Simulation summary

Task: estimate the rev-vdW-DF2 result for the reaction Ir(C2H4)2(acac)* → Ir(C2H4)2* + acac* on Ir(111) precovered with 15.5 Zn per nm² (1.61 nm² cell, acac: acetylacetonate) (remark: this method missed its lab check on clean surfaces' barriers; the barrier may be far too high, as the path may not begin at the reactant's lowest pose; the saddle is mainly another motion than the bond's breaking).
Answer: intrinsic activation energy of the surface step, from the adsorbed reactant 0.64 eV and E<sub>TS</sub> − E(gas-phase reactant) -0.19 eV

Q: What does RPBE//rev-vdW-DF2 give for the reaction N2H4* → 2 NH2* on Rh(111) precovered with 2.5 Me-amd per nm² (1.57 nm² cell, Me-amd: N,N'-dimethylacetamidinate)?
A: The intrinsic activation energy of the surface step, from the adsorbed reactant is 0.81 eV and the E<sub>a</sub>,rev (from separately adsorbed products) is 2.03 eV.

Task: estimate the optB88-vdW//rev-vdW-DF2 result for the reaction Ru(tmm)(CO)3* → Ru(CH2C(CH)CH2)(CO)3* + H* on Ru(10-15) precovered with 8.9 NH per nm² (1.69 nm² cell, tmm: trimethylenemethane) (remark: the same calculation in rev-vdW-DF2 missed its lab check on clean surfaces' barriers).
Answer: intrinsic activation energy of the surface step, from the adsorbed reactant 1.18 eV, E<sub>TS</sub> − E(gas-phase reactant) -0.66 eV and E<sub>TS</sub>(covered) − E<sub>TS</sub>(clean), both relative to the gas phase 3.10 eV

Q: What does r2SCAN+rVV10//rev-vdW-DF2 give for Mo((CH<sub>3</sub>)<sub>3</sub>CN)2(N(CH<sub>3</sub>)<sub>2</sub>)2* dissociating to Mo((CH<sub>3</sub>)<sub>3</sub>CN)2(N(CH<sub>3</sub>)<sub>2</sub>)* + N(CH<sub>3</sub>)<sub>2</sub>* on Mo(110) with θ(Zn) = 14.3 nm⁻² (1.75 nm² cell) (remark: the same calculation in rev-vdW-DF2 missed its lab check on clean surfaces' barriers; DFT didn't follow the whole path)?
A: The intrinsic activation energy of the surface step, from the adsorbed reactant is 0.79 eV and the E<sub>TS</sub> − E(gas-phase reactant) is -0.95 eV.

Q: What does r2SCAN+rVV10//rev-vdW-DF2 give for the reaction Co(EtCp)2* → Co(cyclo[C(CHCH3)CHCHCHCH])(EtCp)* + H* on Si-terminated CoSi2(111) precovered with 16.1 Si per nm² (1.49 nm² cell) (remark: the same calculation in rev-vdW-DF2 missed its lab check on clean surfaces' barriers)?
A: The intrinsic activation energy of the surface step, from the adsorbed reactant is 1.19 eV and the E<sub>TS</sub> − E(gas-phase reactant) is -0.57 eV.

Task: estimate the rev-vdW-DF2 result for the surface reaction CH<sub>3</sub>NH* → CH<sub>3</sub>N* + H* over θ-CuAl<sub>2</sub>(101) (Al/Cu termination) (remark: this method missed its lab check).
Answer: intrinsic activation energy of the surface step, from the adsorbed reactant 1.33 eV